Computed values

formula	symmetry	theory	remark	result
ZrHfN2	Pmmn	DFT (r2SCAN)	without LO-TO splitting	maximum zone-center phonon frequency (no LO-TO splitting) 531 1/cm
BaSrCdTeO6	Cm	DFT (r2SCAN)	-	frequency of the lowest Γ-point optical mode (negative values denote imaginary frequencies) 39.04 1/cm; orientationally averaged electronic relative permittivity ε_r,∞ 3.996; isotropically averaged refractive index n(λ → ∞) 1.999